At the PET-OMAD-S (machine-learned potential) level, NaAgLiRhH6 (space group F-43m, cubic) (remark: doubtful: the cell and its end members may not have kept one structure) shows an enthalpy of mixing ΔH_mix from the Fm-3m end members Na2LiRhH6 and Ag2LiRhH6 of -7.513 meV per atom.